GGA-PBEsol predicts that MgCd4S4Te (R3m) (+1.2% uniaxial strain along [0001]) has a V/N of 26.1 Å³ per atom.

evGW0@r2SCAN predicts that BF15O3Te3 (P63/m) (under biaxial strain of -1.5% in the (0001) plane) has a calculated smallest valence-to-conduction band gap at the same k-point of 9.673 eV.

r²SCAN predicts that Al2Ni5Pd (I4/mmm) has a heat of formation of -0.42 eV atom⁻¹.

r²SCAN predicts that CdMg2O4Zn (P3m1) (under biaxial strain of +2.4% in the (0001) plane) has a lowest optical phonon frequency at Γ (imaginary shown as negative) of 56.71 cm⁻¹.

GGA-PBEsol predicts that Ti2Co4Al3 (P-3m1) has a heat of formation of -0.54 eV atom⁻¹.

GGA-PBEsol predicts that Co5Fe (Cmmm) has a calculated band gap of 0.00 eV.

MACE-MPA-0+D3(BJ) (machine-learned potential) gives Bi2FePdTi2 (I-42d) (at 2.5 GPa) a V/N of 18.3 Å³ per atom.

HSE gives BaLaO6RuSr (F-43m) (remark: not the ground state) a calculated band gap of 2.16 eV.

PET-MAD-S 1.6 (machine-learned potential) predicts that Hg2BeSTe2 (I-4m2) has a c44 of 28.34 GPa, a VRH Poisson's ratio of 0.321, a longitudinal sound speed in the polycrystalline material of 3.323 km s⁻¹, a polycrystalline transverse sound velocity of 1.706 km s⁻¹ and a Debye temperature from elastic wave velocities of 188.0 K.

HSE predicts that Bi2SnZr3 (Cmcm) has a V/N of 24.6 Å³ per atom.

MS1 predicts that AsCaCuF (P4/nmm) (uniaxially strained by -1% along [100]) has a DOS near EF (about ±0.2 eV) of 0.283 states/eV per atom.

HSE gives Al5GaNP5 (P3m1) a calculated band gap of 1.41 eV.